First-principles data

Crystal; Symmetry; Theory; Result
Sm₂B₄O₉(101̄) slab; P1̄; DFT (r2SCAN); surface energy per unit area 0.87 J/m2
PrBiHf₂O₇; P2₁; DFT (r2SCAN); max. principal κ_L (300 K, BTE, r2SCAN) 1.75 W/mK
ScNbN; P4/mmm; DFT (PBEsol); magnetic moment per atom 0.00 μB per atom
BeAu₂SiS₄; I222; DFT (r2SCAN); "G-modulus 17 GPa; E 42 GPa"